DFT results

crystal, system, method, remark, "BE(F 1s) − BE(F 1s, F bonded to F in F2 gas) [eV]", fluorine 1s binding energy shift excluding final-state relaxation (measured from F bonded to one neighbouring F in F2 vapour) [eV], final-state part of ΔBE(F 1s) vs. F bonded to F in F2(g) [eV]
bare β-Si3N4(0001), "F atom (bonded to Si of the surface; one of 2 alike) of reacted F2 (split into 2 × F (on Si)), coverage 0.67 per nm²", r²SCAN ΔSCF on r²SCAN+rVV10 geometries, "not checked against measurements; the surface is metastable, as it has a lower form; other products may be lower", -5.62, -3.25, -2.37